Computed values

amorphous InGaZnO4 with a surface OH density of 6.9 nm⁻², Cl atom (bonded to Ga of the surface; accepting 2 H bonds from O) of reacted SiCl4 (split into Cl3Si (on O) and Cl (on Ga)), surface concentration Γ = 0.86 nm⁻² by r²SCAN ΔSCF on r²SCAN+rVV10 geometries (remark: its lab check passed, but had no case like this; one small patch, and a learned potential made the glass; the surface is metastable, as it has a lower form; other products may be lower) → Cl 2p3/2 core-level binding energy (CLBE, from the surface's pre-adsorption vacuum level, aligned to one measured peak) 203.04 eV
hydroxylated monoclinic HfO2(-111) with terminal and bridging OH densities of 2.3 and 2.3 nm⁻² respectively, gain peak (mostly the antisymmetric C-H stretch of CH3 bonded to O) in the infrared difference spectrum (after less before, reacting groups only, field normal to the surface, 20 cm-1 line width) of the step O-H* + Hf(OMe)4 → O-Hf(OMe)3* + MeOH, simulation cell of 1.3 nm² by r²SCAN+rVV10 (remark: such values missed their lab check in r2SCAN+rVV10; the product may have lower forms) → harmonic vibrational wavenumber ν̃ 3078 1/cm